FeB-type titanium monosilicide (100), 9.7 Å thin film by DFT-PBEsol -> work function Φ 3.0 eV
CdZnSnO₄ (space group Pmma, no. 51), point defect Ga_{Sn}, 1 in every 4 substituted by PBE+D3 (remark: doubtful: it includes the strain energy of another functional's geometry) -> substitution energy E_sub 0.9 eV
Ge₂N₂O (010) (space group Cmc2₁, no. 36), 5.8 Å thin film by HSE06@PBE -> E_vac − E_CBM 4.6 eV
YScN₂ (space group C2/m, no. 12) by PET-MAD-S 1.6 (machine-learned potential) -> Voigt–Reuss–Hill shear modulus 133.5 GPa, isotropic Young's modulus in the Voigt–Reuss–Hill (VRH) scheme 313.0 GPa
galena (lead monosulfide) (space group Fm3̄m, no. 225), (001) surface plane, 8.9 Å thin film by TPSS -> ionization potential (IP) 4.3 eV [expt.: PbS (Fm-3m): ionisation energy 5 eV (photoemission threshold)]
CuCrBr₄ (space group P2/m, no. 10) by rVV10 -> N(E) within ~0.2 eV of EF 0.466 states/eV per atom, spin polarization near the Fermi level 87.30 %, maximum spin magnetic moment on a single atom 2.869 Bohr magnetons
AlBP₂ (space group C2/m, no. 12), point defect Ge_{P} (next to 1 B), x_Ge = 25% by DFT-PBEsol (remark: doubtful) -> N(E) within ~0.4 eV of EF 0.123 states/eV per atom
AlIn₂GaPAs₃ (space group Pm, no. 6) by DFT-PBEsol -> average distance from In to its 4 nearest neighbors 2.588 Å, average distance from Al to its 4 nearest neighbors 2.457 Å
NiCu (110) (space group Pm3̄m, no. 221), 7.9 Å thin film by DFT-PBEsol -> surface formation energy 2.0 J m⁻²
PbSiCl6 (space group P312) by DFT-PBE -> calculated band-gap energy 3.3 eV
Ge₅Si₇ (space group R3, no. 146), point defect Sn_{Ge} (site 5 of 5), 1 in every 10 substituted by DFT-PBEsol -> unit cell dimension a 6.796 Å, lattice constant c 19.43 Å, avg. dopant–NN distance (4 neighbors) 2.557 Å, ΔV/V (per-atom volumes) 1.899 %
2H-tantalum disulphide, free-standing 2D crystal, 3 ML by DFT (LDA) -> N(E) within ~0.2 eV of EF 0.754 states/eV per atom
HfZr₃Ni₇Ge₆ (space group R3̄m, no. 166) by DFT-PBE -> E_form -0.6 eV per atom
antifluorite Li2Se (space group Fm-3m), (111) surface, 17.2 Å film by DFT-PBEsol -> ionization potential (IP) 4.5 eV
Si₄GeSn₃ (space group P2, no. 3), point defect V_{Si}[0] (site 2 of 3), calculated in a cell of 32 atoms by DFT-PBE -> N(E) within ~0.4 eV of EF 0.242 states/eV per atom
W₃GeSi₅ (space group Fmm2, no. 42), point defect In_{Si} (next to 1 Ge, 4 Si and 5 W), x_In = 6.67% by optB88-vdW (remark: doubtful) -> N(E) within ~0.4 eV of EF 0.189 states/eV per atom
Ce₂NiSi₃ (112̄0) (space group P6̄m2, no. 187), 8.1 Å thin film by DFT-r2SCAN -> N(E) within ~0.2 eV of EF 1.177 states/eV per atom
InAl₅P₆ (space group P3m1, no. 156), point defect V_{Al}[0] (site 1 of 5), 48-atom supercell, elemental reference states by rSCAN (remark: doubtful: it includes the strain energy of another functional's geometry) -> E_f 5.1 eV
Ru₂Al₃ (space group I4/mmm, no. 139), point defect Cd_{Al} (next to 9 Al and 5 Ru), 1 in every 27 substituted by DFT-PBEsol -> N(E) within ~0.4 eV of EF 0.354 states/eV per atom
In5P4As (space group R3m), (11-20) surface, 4.2 Å film by DFT-PBE -> average nearest-neighbor distance ⟨dNN⟩ 2.526 Å, film thickness measured between the outermost atomic centers 2.893 Å, shortest interatomic distance d_min 2.510 Å
Al₂B₃P₅ (010) (space group Cm, no. 8), 3.4 Å thin film by DFT-PBEsol -> surface formation energy 0.9 J m⁻²
TiSi₂O₆ (space group C222, no. 21), point defect Yb_{Ti}, 1 in every 4 substituted by DFT-PBEsol -> unit cell dimension a 5.122 Å, unit-cell edge length b 9.653 Å, lattice constant c 5.885 Å, avg. dopant–NN distance (4 neighbors) 2.042 Å, ΔV/V (per-atom volumes) 3.040 %
MgZnO₂, (110) surface slab, around 8 Å thick, {100} surface in the parent cubic setting, substitutional Sn on the outermost Zn sites by GLLB-SC -> calculated band-gap energy 4.2 eV
Ge₇Si₃ (space group R3m, no. 160), point defect Mn_{Si} (site 2 of 3), x_Mn = 16.7% by GFN1-xTB (tight binding) -> calculated HOMO-LUMO energy gap ΔEHL 0.000 eV
Ga₂AlBAs₄ (112̄0) (space group P3m1, no. 156), 9.6 Å thin film by DFT-PBEsol -> surface formation energy 0.5 J m⁻²
HfTiN (010) (space group Cmmm, no. 65), 11.2 Å thin film by DFT-PBE -> work function Φ 3.5 eV
caesium hexafluorobismuthate (112̄0) (space group R3̄, no. 148), 4.1 Å thin film by HSE06@PBE -> calculated band-gap energy 5.3 eV
InGa2SbAs2 (space group P3m1), (11-20) surface, 4.3 Å film by DFT (LDA) -> calculated band-gap energy 1.3 eV
Ga₂TeSe (space group P3m1, no. 156), point defect As_{Se} (site 2 of 4), x_As = 25% by PBE+D3(BJ) (remark: doubtful) -> cell spin magnetic moment 0.102 Bohr magnetons, maximum spin magnetic moment on a single atom 0.038 Bohr magnetons
Si₂Ge₅C (space group P3m1, no. 156) by DFT-PBEsol -> unit cell dimension a 3.782 Å, lattice constant c 12.50 Å
NiCu4 (space group C2/m) by MACE-MPA-0 (machine-learned potential) -> E_form 0.0 eV per atom
ε-TiH2 (space group I4/mmm), (101) surface, 12.6 Å film by DFT-PBEsol -> work function Φ 4.2 eV